DFT results

r2SCAN meta-GGA predicts that SrAu$_{8}$Bi$_{3}$ (P3m1, #156) has an average partial charge on strontium by Bader partitioning of 1.46 e, an average partial charge on gold by Bader partitioning of -0.34 e and an average partial charge on bismuth by Bader partitioning of 0.42 e. r2SCAN meta-GGA gives Sr$_{2}$VO$_{4}$Cl (Pbcm, #57) an average partial charge on strontium by Bader partitioning of 1.66 e, an average partial charge on vanadium by Bader partitioning of 2.23 e, an average partial charge on oxygen by Bader partitioning of -1.18 e and an average partial charge on chlorine by Bader partitioning of -0.82 e. r2SCAN meta-GGA predicts that Ba$_{2}$Au$_{2}$Ga (C2/m, #12) has an average partial charge on barium by Bader partitioning of 1.25 e, an average partial charge on gold by Bader partitioning of -1.15 e and an average partial charge on gallium by Bader partitioning of -0.19 e. r2SCAN+rVV10 predicts that C$_{20}$H$_{13}$F$_{3}$N$_{2}$O$_{2}$ (P-1, #2) has an average partial charge on carbon by Bader partitioning of 0.16 e, an average partial charge on hydrogen by Bader partitioning of 0.08 e, an average partial charge on oxygen by Bader partitioning of -0.85 e, an average partial charge on nitrogen by Bader partitioning of -0.28 e and an average partial charge on fluorine by Bader partitioning of -0.68 e. r2SCAN+rVV10 gives In4AsP3 (P-43m) an average partial charge on indium by Bader partitioning of 0.93 e, an average partial charge on arsenic by Bader partitioning of -0.86 e and an average partial charge on phosphorus by Bader partitioning of -0.96 e. r2SCAN meta-GGA predicts that La$_{2}$Au$_{4}$Zn$_{3}$Sn (P-4m2, #115) has an average partial charge on lanthanum by Bader partitioning of 1.68 e, an average partial charge on gold by Bader partitioning of -1.09 e, an average partial charge on zinc by Bader partitioning of 0.26 e and an average partial charge on tin by Bader partitioning of 0.25 e. r2SCAN meta-GGA predicts that Mn$_{2}$RhAu (Pmmm, #47) has an average partial charge on manganese by Bader partitioning of 0.82 e, an average partial charge on rhodium by Bader partitioning of -0.77 e and an average partial charge on gold by Bader partitioning of -0.88 e. r2SCAN+rVV10 predicts that MgGa$_{2}$Br$_{2}$Cl$_{6}$ (P-3, #147) has an average partial charge on magnesium by Bader partitioning of 1.75 e, an average partial charge on gallium by Bader partitioning of 1.58 e, an average partial charge on bromine by Bader partitioning of -0.46 e and an average partial charge on chlorine by Bader partitioning of -0.67 e.